First-principles data

We ran SevenNet-0 (machine-learned potential) on a neutral Rb vacancy (next to 8 Rb and 6 Sb) in Rb5AgSb2 (R-3m) (32-atom cell, from the pure elements) and found that its formation energy is 0.0 eV.
We ran optPBE-vdW on neutral Fe on the Zn site in Ta4FeZn intermetallic (P4/mcc) (24-atom supercell, elemental reference states) (remark: doubtful: it includes the strain energy of another functional's geometry) and found that its formation energy is -0.5 eV.
We ran HSE on a neutral Ga vacancy (4-fold site) in MgZnGa4O8 (C2/m) (28-atom cell, from the pure elements) (remark: doubtful: it includes the strain energy of another functional's geometry) and found that its formation energy is 10.0 eV.
We ran HSE on a neutral Al vacancy defect (5-fold site) in La2Ag4ZnAl3 intermetallic (C222) (30-atom supercell, elemental reference states) (remark: doubtful: it includes the strain energy of another functional's geometry) and found that its formation energy is 1.1 eV.
When a neutral P vacancy defect (site 1 of 4) in In2GaP2As (Cm) (36-atom supercell, elemental reference states) is calculated with r²SCAN, the formation energy is 3.1 eV.
We ran r2SCAN+rVV10 on neutral interstitial H in strontium iron chromium oxide (SrFeCr2O8) (P-3m1) (36-atom supercell, elemental reference states) (remark: doubtful: it includes the strain energy of another functional's geometry) and found that its formation energy is -0.3 eV.
We ran GGA-PBEsol on a neutral P vacancy defect (site 4 of 6) in gallium aluminum phosphide (Ga2AlP3) (Cm) (36-atom supercell, elemental reference states) (remark: doubtful) and found that its formation energy is 3.7 eV.
We ran GGA-PBEsol on neutral interstitial H in SrCuO6I (P312) (27-atom supercell, elemental reference states) (remark: doubtful: two programs disagree under PBEsol) and found that its formation energy is -1.0 eV.
We ran GGA-PBEsol on a neutral La-on-Ga antisite in La5Ga2Sn (I4/mcm) (32-atom cell, from the pure elements) and found that its formation energy is 1.2 eV.
We ran PET-OMat-S (machine-learned potential) on a neutral Pt vacancy defect (site 4 of 4) in Pt4S3Te5 (P3m1) (36-atom supercell, elemental reference states) (remark: doubtful: it includes the strain energy of another functional's geometry) and found that its formation energy is 3.0 eV.
We ran r²SCAN on the neutral In self-interstitial in Ba3InSe4Cl (I4/mcm) (36-atom supercell, elemental reference states) (remark: doubtful: a missing or small moment may come from starting with too little spin, or none) and found that its formation energy is 2.8 eV.
When neutral Co on the Ca site in CaLaCo4 intermetallic (F-43m) (24-atom supercell, elemental reference states) is calculated with HSE (remark: doubtful: it includes the strain energy of another functional's geometry), the formation energy is -3.2 eV.